Calculated properties

clean Si(111)-2×2 with adatoms, band of the scissor of SiH2 bonded to Cl and Si (one mode per cell) at the reacting site after the step SiH2Cl2(g) → SiH2Cl* + Cl* (at an adatom and the nearest rest atom (bare Si and bare Si)), cell covering 1.5 square nanometres / DFT-PBEsol (remark: the product may have lower forms) / harmonic wavenumber 869 cm-1
amorphous SiO2 surface model (OH coverage = 4.1 nm⁻²), band of the symmetric Si-Cl stretch of Cl bonded to Si (mixed with the torsion of OH bonded to Si; skeletal bend at Si bonded to two Cl and two O; one mode per cell) at the reacting site after the step O-H* + O-SiCl3* → (O)2SiCl2* + HCl (earlier: SiCl4 binds at O-H and loses Cl as HCl), cell covering 1.5 square nanometres / rev-vdW-DF2 (remark: such values missed their lab check in r2SCAN+rVV10; one small patch, and a learned potential made the glass; the product may have lower forms; less sure, as it couples to atoms that were held) / harmonic wavenumber 517 cm-1